First-principles data

## CuAu-ordered In0.5Ga0.5P in P-4m2, neutral V_In defect, supercell of 32 atoms
DFT-PBE results
mean outward displacement of first-shell atoms from the defect site: -0.223 angstrom
maximum host-atom displacement Δr_max: 0.287 angstrom

## Ga5InAs2Sb4 in P1, neutral As_Sb defect (site 1 of 4), supercell of 24 atoms
DFT-PBE results
mean outward displacement of first-shell atoms from the defect site: -0.115 angstrom
maximum host-atom displacement Δr_max: 0.146 angstrom

## SnHfO4 in Cmmm, neutral Hf_Sn defect, in-plane biaxial strain of +1.6%, (100)-oriented ({110} in the tetragonal setting), supercell size 24 atoms
DFT-PBE results
mean outward displacement of first-shell atoms from the defect site: -0.005 angstrom
maximum host-atom displacement Δr_max: 0.010 angstrom

## CuCrS2 in R3m, neutral S vacancy (4-fold site), 28-atom cell
DFT-PBEsol results
mean outward displacement of first-shell atoms from the defect site: -0.038 angstrom
maximum host-atom displacement Δr_max: 0.141 angstrom

## α-GeTe in R3m, neutral Ge-on-Te antisite, 32-atom cell
DFT-PBE results
mean outward displacement of first-shell atoms from the defect site: -0.251 angstrom
maximum host-atom displacement Δr_max: 0.264 angstrom

## SbFeO3 in R3m, neutral V_Sb defect, supercell of 30 atoms
DFT-PBEsol results
mean outward displacement of first-shell atoms from the defect site: 0.138 angstrom
maximum host-atom displacement Δr_max: 0.254 angstrom

## WP in I4_1md, neutral V_P defect, supercell of 36 atoms
DFT-PBEsol results
mean outward displacement of first-shell atoms from the defect site: -0.009 angstrom
maximum host-atom displacement Δr_max: 0.089 angstrom

## Ta6C2N in P312, neutral V_C defect (site 1 of 2), supercell of 27 atoms
DFT (r2SCAN) results
mean outward displacement of first-shell atoms from the defect site: -0.007 angstrom
maximum host-atom displacement Δr_max: 0.031 angstrom